DFT results

[r2SCAN+D4] AgRh(CO3)2 (R-3): ρ = 5.09 g cm⁻³, energy relative to competing phases = -6 meV per atom
[r2SCAN meta-GGA] LuCuTeSe (P21/m): ρ = 7.21 g cm⁻³, crystal binding energy relative to isolated atoms = 4.41 eV/atom